{"formula": "zinc-blende ScN", "sg": "F-43m", "experimental value": "ScN (Fm-3m): Debye temperature = 721 K", "xc": "MACE-MPA-0 (machine-learned potential)", "θD from the mean sound velocity [K]": 479.0}
{"formula": "neodymium lanthanum chloride NdLaCl4", "case": "2D sheet", "xc": "DFT-PBEsol", "mean nearest-neighbor separation [Å]": 2.949, "distance between the outermost atomic planes [Å]": 3.177, "cell length a [Å]": 3.509, "lattice parameter b [Å]": 7.045, "avg. NN distance at the Cl site (9 neighbors) [Å]": 3.227}
{"formula": "Ba2ZrTiO6", "sg": "P4/mmm", "case": "at 16 GPa", "xc": "DFT (LDA)", "cell length a [Å]": 3.964, "unit-cell edge length c [Å]": 7.864, "density ρ [g/cm³]": 6.850, "mean nearest-neighbor separation [Å]": 2.103, "min. Zr–1NN distance [Å]": 1.982, "longest Zr–X distance (X = first-shell neighbor) [Å]": 2.054}
{"formula": "orthorhombic SnTi3", "case": "(010)-plane biaxial strain: -1%", "xc": "MACE-MPA-0 (machine-learned potential)", "atomic volume [Å³ per atom]": 17.8}
{"formula": "NbAsI", "sg": "P-6m2", "case": "at the lattice parameters of NbPI", "xc": "PW91", "density of electronic states g(E) within roughly 0.2 eV on either side of the Fermi level [states/eV per atom]": 1.218}
{"formula": "TaFeLaKO6", "sg": "P4mm", "xc": "DFT-PBEsol", "remark": "not the ground state", "density of electronic states g(E) within roughly 0.2 eV on either side of the Fermi level [states/eV per atom]": 0.337, "spin polarisation of the electronic states near the Fermi level [%]": -52.14, "maximum local spin moment [μ_B]": 2.798}
{"formula": "Al2Ga3As4Sb", "sg": "R3m", "case": "(0001)-plane biaxial strain: +1.6%", "xc": "hybrid DFT (HSE06)", "calculated direct gap Eg,dir [eV]": 0.555}
{"formula": "Mn4Pb4PAs3", "sg": "Pmm2", "xc": "DFT-PBEsol", "total magnetic moment per atom [μB/atom]": 0.00}
{"formula": "lutetium bismuth scandium oxide LuBiSc2O6", "sg": "R32", "xc": "MACE-MPA-0 (machine-learned potential)", "heat of formation [eV/atom]": -3.01}
{"formula": "cubic CsGeI3", "sg": "Pm-3m", "xc": "DFT-PBEsol", "bulk modulus K [GPa]": 21}
{"formula": "lacunar spinel GaMo4Se8", "xc": "DFT-PBEsol", "remark": "doubtful", "density of electronic states g(E) within roughly 0.4 eV on either side of the Fermi level [states/eV per atom]": 0.379, "spin polarisation of the electronic states near the Fermi level [%]": -20.47}
{"formula": "ordered Sn0.2Ge0.2Si0.6", "sg": "R3m", "case": "(0001)-plane biaxial strain: +2%", "xc": "MACE-MPA-0 (machine-learned potential)", "E_strain [meV per atom]": 7.738, "average in-plane stress (tensile positive) [GPa]": 2.553}